Computed values

With PBEsol on HSE06 geometries, we obtain for the carbon–niobium complex (C_O–Nb_Zr) in monoclinic ZrO2 (charge 0, spin 1/2, on the O site with 4 Zr at a mean 2.21 Å, about C1 symmetry, nucleus: Zr with 6 O at 2.04 to 2.32 Å and 1 C at 2.27 Å, 2.27 Å from the atom with the most spin) (remark: not checked against measurements; this charge is never the stable one) a ⁹¹Zr nuclear quadrupole coupling constant (NQCC) of -26.2 MHz.
Calculations on La on Hf's site next to interstitial H in HfZrO4 (Pc) (polar orthorhombic phase, Hf and Zr in alternate (001) planes, charge +1, spin 1/2, about C1 symmetry, nucleus: Zr with 7 O at 2.01 to 2.35 Å, 2.11 Å from the atom with the most spin) with DD-PBE0 on HSE06 geometries (remark: a lower, rearranged state exists) yield a ⁹¹Zr nuclear quadrupole coupling constant (NQCC) of -16.2 MHz and an atomic spin population (Voronoi partitioning) of -0.011 electrons.